| Formula | Space group | Case | Method | Remark | Minimum principal component of the elastic dipole tensor for q = 0 (positive = expansive) [eV] | Intermediate eigenvalue of the elastic dipole tensor in charge state 0 (positive for lattice expansion) [eV] | Elastic dipole tensor, max. principal value (q = 0, > 0 for expansion) [eV] |
|---|---|---|---|---|---|---|---|
| zinc-blende boron arsenide | - | silicon substituting for boron adjacent to silicon substituting for boron (SiB–SiB), in its lowest form at each charge | r2SCAN meta-GGA | not checked against measurements | 14.5 | 26.1 | 28.2 |
| zinc-blende gallium phosphide | F-43m | cadmium substituting for gallium adjacent to magnesium substituting for gallium (CdGa–MgGa), in its lowest form at each charge | DD-r²SCAN | not checked against measurements | -0.6 | 12.7 | 14.8 |